HSE06 gives an interstitial Co atom (Co_i) in As2Se3 (diarsenic triselenide) in C2/m, monoclinic a dNN(Co–Se) at q = +2 of 2.48 Å, a dNN(Co–As) at q = +1 of 2.39 Å, a dNN(Co–Se) at q = 0 of 2.42 Å and a dNN(Co–As) at q = -1 of 2.38 Å.